DFT results

Task: estimate the DFT-HSE06 result for iridium substituting for hafnium (Ir$_\text{Hf}$) in monoclinic HfO$_2$ (net spin 0 μB at charge +1 and 1 μB at charge 0) (remark: the spin is unsure; a lower electronic state was found; such barriers missed their lab check, and real ones can be far lower).
Answer: Marcus barrier for conduction-band electron capture by the +1 charge state 1.24 eV

Task: estimate the HISS result for a substitutional rhodium dopant (Rh$_\text{Si}$) in c-Si (net spin 0 μB at charge +1 and 1 μB at charge 0) (remark: such barriers missed their lab check, and real ones can be far lower).
Answer: Marcus barrier for conduction-band electron capture by the +1 charge state 0.37 eV, classical h⁺ capture barrier (CCD curve crossing, q$_{initial}$ = 0) 0.47 eV and Marcus activation energy for hole capture by the defect in charge state 0 0.32 eV